(101)-oriented alpha-cristobalite SiO2 with a silanol number of 4.9 OH/nm2 (all single silanols), reaction Sn-O-H* + SiH3(NiPr2) → Sn-O-SiH3* + HNiPr2 (next cycle's ligand exchange; following O-H* + SnCl4 → O-SnCl3* + HCl and then O-SnCl3* + H2O → O-SnCl2(OH)* + HCl and then O-SnCl2(OH)* + H2O → O-SnCl(OH)2* + HCl and then O-SnCl(OH)2* + H2O → O-Sn(OH)3* + HCl; the grafted Sn is bonded to one O and one OH of the surface), slab area 1.63 nm² per cell
functional: HSE06-D3(BJ)//r2SCAN+rVV10 with a ωB97M-V cluster correction
remark: not checked against measurements; other bonds change too; the starting surface has a lower form
reaction energy (from the separated reactants to the separated products): -1.17 eV
reaction energy (from the separated reactants to the adsorbed products, before desorption): -2.05 eV
desorption energy of the gaseous product: 0.88 eV

dissociation of adsorbed Al(CH2CHCH2) into adsorbed Al and adsorbed CH2CHCH2 on Al-terminated NiAl(100)
functional: rev-vdW-DF2
remark: this method puts whole depositions too far uphill
reaction energy (each species adsorbed separately): -0.86 eV